First-principles data

indium zinc oxide (amorphous, 1 In per 5 Zn), O atom (bonded to 4 Zn; 3.73 Å from the defect) at an O vacancy (charge +2; the missing O was bonded to 4 Zn; nearest metals Zn at 1.7 Å, Zn at 2.1 Å, Zn at 2.9 Å, Zn at 2.9 Å and Zn at 3.0 Å) | LAK on r2SCAN geometries (remark: such values missed their lab check; a learned potential made the glass) | quadrupole coupling C_Q of ¹⁷O: -1.67 MHz